Simulation summary

Within DFT-PBEsol, tetragonal Na₂BaSiSe₄ (space group #121) (remark: without LO-TO splitting) is found to have an ω_max(Γ) of 402 cm^-1.
rhombohedral CuAlTe₂ (space group #166) was studied in DFT-HSE06 (remark: doubtful: it includes the strain energy of another functional's geometry), where its formation energy per atom equals -0.24 eV/atom.
trigonal WVS₃Se (space group #156) (biaxially strained by +1.5% in the (0001) plane) was studied in PBEsol+DMFT, where its maximum long-time d-shell magnetic moment in the paramagnetic phase equals 0.551 μ_B, its largest instantaneous d-shell magnetic moment equals 1.832 μ_B and its QP mass enhancement equals 1.537.
Within PET-OMat-S (machine-learned potential), hcp Ir (space group #194) (+3.6% equibiaxial strain in (112̄0), other strain components zero) (remark: without LO-TO splitting) is found to have an ω_max(Γ) of 157 cm^-1.
Within DFT (LDA), YMn2Ge2 (space group I4/mmm) is found to have a net magnetization of 0.69 Bohr magnetons per atom.
Ta2Au3 (space group P4/nmm) was studied in MACE-MPA-0 (machine-learned potential), where its minimum optical phonon frequency ω_min at the Γ point (imaginary modes negative) equals 39.39 cm^-1.
tetragonal Ti₂Pt (space group #139) was studied in DFT-r2SCAN, where its formation energy per atom equals -0.77 eV/atom.
SrCu5 (space group F-43m) was studied in DFT-PBEsol (remark: without LO-TO splitting), where its ω_max(Γ) equals 268 cm^-1.